| Crystal | Case | Functional | Remark | Result |
|---|---|---|---|---|
| non-crystalline Al2O3 with 7.2 surface OH groups per square nanometer | reaction [C4H12NSi]* + Mo(CO)6 → [C4H12NSi]Mo(CO)5* + CO at a full inhibitor layer of bis(dimethylamino)dimethylsilane (bound by SiMe2(NMe2)2 + H* → SiC4H12N* + C2H7N; 1.8 per nm²), 1.11 nm² supercell | optB88-vdW//r2SCAN+rVV10 | not checked against measurements; one patch of a glass that a learned potential made; the slab has a lower form | reaction energy from the separated reactants to the adsorbed products 0.23 eV; net reaction energy with reactants and products at infinite separation 0.49 eV |
| splitting of an adsorbed C2H4 molecule into 2 CH2 adspecies on Cu(111) | - | r2SCAN+rVV10//rev-vdW-DF2 | not checked against measurements | reaction energy relative to isolated adsorbed species, without coadsorbate interactions 1.48 eV |
| the reaction CHC(CH)OH* → CHCOH* + CH* on Ni(111) | - | rev-vdW-DF2 | not checked against measurements | reaction energy relative to isolated adsorbed species, without coadsorbate interactions -0.18 eV |
| CH3OH* → CH3O* + H* on Mo(321) | - | RPBE//rev-vdW-DF2 | not checked against measurements | reaction energy relative to isolated adsorbed species, without coadsorbate interactions -1.70 eV |
| reaction Ni(CH3N(CH2)CH2CH(CH3)O)* → Ni* + CH3N(CH2)CH2CH(CH3)O* on Ni-terminated δ-Ni2Si(100) (axes b < a < c) | - | optB88-vdW//rev-vdW-DF2 | this method puts whole depositions too far uphill | reaction energy relative to isolated adsorbed species, without coadsorbate interactions -0.26 eV |
| dissociation of adsorbed SiCl into adsorbed Cl and Si on Rh(211) | - | r2SCAN+rVV10//rev-vdW-DF2 | not checked against measurements; the slab's lower magnetic state isn't used | reaction energy relative to isolated adsorbed species, without coadsorbate interactions -0.42 eV |
| Ir(111) surface, no adsorbates or surface termination groups | reaction F* + BF2* → BF3 (ligand's removal by a reducing agent's fragment; following BF3 → BF2* + F*; the grafted B is bonded to one Ir of the surface), 1.02 nm² surface cell | r2SCAN+rVV10 | not checked against measurements | energy of reaction to the separated products -0.52 eV; reaction energy to the adsorbed products, before desorption -0.85 eV; E_des of the gaseous product 0.33 eV |
| organosilicate glass (SiCOH) with CH2 as a quarter of its bridges (modelled as Si32C16O48H32) | reaction Si-C + NH3 → Si-NH2 + H-C of one molecule with one Si-C bond, at one 1.87 Å bond picked as typical, with the attacked Si bonded to 2 O and 2 C, and the leaving C to 2 H and 2 Si at angles of 108°, 108° and 120° to the bond | r2SCAN on r2SCAN+rVV10 geometries | the same calculation in r2SCAN+rVV10 missed its lab check on reaction energies; the glass is a bond-switching model | reaction energy ΔE referenced to the isolated molecule and the bare glass, negative if favorable 0.59 eV |
| bare C54-phase TiSi2(001) | reaction Mo(MeCp)(CO)2(NO) → Mo(MeCp)(CO)2* + NO* (Mo(MeCp)(CO)2(NO) = dicarbonyl(methylcyclopentadienyl)(nitrosyl)molybdenum), 1.57 nm² supercell | r2SCAN+rVV10 | not checked against measurements; the slab has a lower form | reaction energy from the separated reactants to the adsorbed products -5.42 eV |
| silicon-rich amorphous SiN:H network in which H makes up 13% of the atoms (Si52N56H16 cell) | reaction Si-H + HF → Si-F + H2 of one molecule with one Si-H bond, attack at Si bearing 1 H and 3 N, leaving H attached to 1 Si, at one 1.49 Å bond selected for a low-energy product | r2SCAN on r2SCAN+rVV10 geometries | the same calculation in r2SCAN+rVV10 missed its lab check on reaction energies; the glass is a bond-switching model | net reaction energy (zero at infinitely separated molecule and glass, byproduct evolved as free gas, exothermic negative) -1.57 eV |
| Si(111):H | reaction H* + H* → H2(g) (recombinative desorption) at two neighbouring top atoms (Si-H and Ge-H), 1.15 nm² surface cell | RPBE//r2SCAN+rVV10 | not checked against measurements | energy of reaction to the separated products 1.80 eV; reaction energy to the adsorbed products, before desorption 1.82 eV; E_des of the gaseous product -0.02 eV |
| PtSi(011) surface reaction cyclo[C(CH3)(SiH3)CHCHCHCH]* → cyclo[C(CH3)(SiH2)CHCHCHCH]* + H* (silicon termination, unit cell with b < a < c) | - | optB88-vdW//rev-vdW-DF2 | not checked against measurements | reaction energy relative to isolated adsorbed species, without coadsorbate interactions -1.17 eV |